Q: What does DD-RSH-CAM with spin-orbit coupling give for Li3Al3Sb2Te2Br2 (P-4m2)?
A: The computed DD-RSH-CAM direct–fundamental gap difference E_g,dir − E_g is 0.00 eV.

Q: What does DD-RSH-CAM with spin-orbit coupling give for Ta3Ir4Al2Sb3 (P-43m)?
A: The computed DD-RSH-CAM direct–fundamental gap difference E_g,dir − E_g is 0.02 eV.

Task: estimate the DD-RSH-CAM result for scandium aluminate perovskite (Pnma).
Answer: computed DD-RSH-CAM direct–fundamental gap difference E_g,dir − E_g 0.18 eV

Q: What does DD-RSH-CAM with spin-orbit coupling give for TlAlO2 (R32)?
A: The computed DD-RSH-CAM direct–fundamental gap difference E_g,dir − E_g is 0.34 eV.

Q: What does DD-RSH-CAM give for MgBe3O4 (I-42m)?
A: The computed DD-RSH-CAM direct–fundamental gap difference E_g,dir − E_g is 0.00 eV.

Q: What does DD-RSH-CAM with spin-orbit coupling give for ordered BeSn0.5Si0.5As2 (I-4)?
A: The computed DD-RSH-CAM direct–fundamental gap difference E_g,dir − E_g is 0.34 eV.

Task: estimate the DD-RSH-CAM with spin-orbit coupling result for KCuHfS3 (Cmcm).
Answer: computed DD-RSH-CAM direct–fundamental gap difference E_g,dir − E_g 0.07 eV

Task: estimate the DD-RSH-CAM with spin-orbit coupling result for Na2AgAl13Te20 (P1).
Answer: computed DD-RSH-CAM direct–fundamental gap difference E_g,dir − E_g 0.07 eV

Task: estimate the DD-RSH-CAM with spin-orbit coupling result for LaAlN2 (Pna21).
Answer: computed DD-RSH-CAM direct–fundamental gap difference E_g,dir − E_g 0.08 eV

Q: What does DD-RSH-CAM with spin-orbit coupling give for calcium indate (CaIn2O4) (Fd-3m)?
A: The computed DD-RSH-CAM direct–fundamental gap difference E_g,dir − E_g is 0.00 eV.

Q: What does DD-RSH-CAM with spin-orbit coupling give for ZnScGaTiO6 (P-1)?
A: The computed DD-RSH-CAM direct–fundamental gap difference E_g,dir − E_g is 0.02 eV.

Task: estimate the DD-RSH-CAM with spin-orbit coupling result for cristobalite-like germanium diselenide (I-42d).
Answer: computed DD-RSH-CAM direct–fundamental gap difference E_g,dir − E_g 0.37 eV

Task: estimate the DD-RSH-CAM with spin-orbit coupling result for magnesium bismuthate (Bi2MgO6) (P-31m).
Answer: computed DD-RSH-CAM direct–fundamental gap difference E_g,dir − E_g 0.00 eV

Task: estimate the DD-RSH-CAM with spin-orbit coupling result for GeSiB5 (Cm).
Answer: computed DD-RSH-CAM direct–fundamental gap difference E_g,dir − E_g 0.59 eV

Task: estimate the DD-RSH-CAM with spin-orbit coupling result for rhombohedral lanthanum aluminate (R-3c).
Answer: computed DD-RSH-CAM direct–fundamental gap difference E_g,dir − E_g 0.01 eV

Q: What does DD-RSH-CAM with spin-orbit coupling give for Ca3CdZnAs2S2 (R-3m)?
A: The computed DD-RSH-CAM direct–fundamental gap difference E_g,dir − E_g is 0.11 eV.

Task: estimate the DD-RSH-CAM with spin-orbit coupling result for zinc tin phosphide (ZnSnP2) (Cm).
Answer: computed DD-RSH-CAM direct–fundamental gap difference E_g,dir − E_g 0.02 eV

Q: What does DD-RSH-CAM with spin-orbit coupling give for Pb3Zr2TiO12 (P2/c)?
A: The computed DD-RSH-CAM direct–fundamental gap difference E_g,dir − E_g is 0.00 eV.

Q: What does DD-RSH-CAM with spin-orbit coupling give for ZnSiP2 (P-4m2)?
A: The computed DD-RSH-CAM direct–fundamental gap difference E_g,dir − E_g is 0.00 eV.

Task: estimate the DD-RSH-CAM result for Al4Si3P8 (P3m1).
Answer: computed DD-RSH-CAM direct–fundamental gap difference E_g,dir − E_g 0.08 eV

Task: estimate the DD-RSH-CAM with spin-orbit coupling result for Cu2HgSiS4 (Pmn21).
Answer: computed DD-RSH-CAM direct–fundamental gap difference E_g,dir − E_g 0.02 eV

Task: estimate the DD-RSH-CAM with spin-orbit coupling result for LiHgBO3 (C2/c).
Answer: computed DD-RSH-CAM direct–fundamental gap difference E_g,dir − E_g 0.47 eV

Task: estimate the DD-RSH-CAM with spin-orbit coupling result for HgZn3Te4 (Pmn21).
Answer: computed DD-RSH-CAM direct–fundamental gap difference E_g,dir − E_g 0.00 eV

Q: What does DD-RSH-CAM give for KC2PO4N4H6 (Fdd2)?
A: The computed DD-RSH-CAM direct–fundamental gap difference E_g,dir − E_g is 0.03 eV.

Q: What does DD-RSH-CAM with spin-orbit coupling give for Tl3MgCdTa3O14 (R-3m)?
A: The computed DD-RSH-CAM direct–fundamental gap difference E_g,dir − E_g is 0.16 eV.

Q: What does DD-RSH-CAM with spin-orbit coupling give for CuCd2AlTe4 (I-42m)?
A: The computed DD-RSH-CAM direct–fundamental gap difference E_g,dir − E_g is 0.00 eV.

Task: estimate the DD-RSH-CAM result for vanadium pentoxide (V2O5) (P4/n).
Answer: computed DD-RSH-CAM direct–fundamental gap difference E_g,dir − E_g 0.00 eV

Q: What does DD-RSH-CAM with spin-orbit coupling give for CaHgCdF6 (P-6)?
A: The computed DD-RSH-CAM direct–fundamental gap difference E_g,dir − E_g is 0.28 eV.

Task: estimate the DD-RSH-CAM with spin-orbit coupling result for BaY2Te4 (Pnma).
Answer: computed DD-RSH-CAM direct–fundamental gap difference E_g,dir − E_g 0.00 eV

Task: estimate the DD-RSH-CAM with spin-orbit coupling result for Cs2AuF (Pnma).
Answer: computed DD-RSH-CAM direct–fundamental gap difference E_g,dir − E_g 0.10 eV

Q: What does DD-RSH-CAM with spin-orbit coupling give for germanium telluride (GeTe) (P63mc)?
A: The computed DD-RSH-CAM direct–fundamental gap difference E_g,dir − E_g is 0.63 eV.

Q: What does DD-RSH-CAM with spin-orbit coupling give for AlNb3O6 (P6322)?
A: The computed DD-RSH-CAM direct–fundamental gap difference E_g,dir − E_g is 0.25 eV.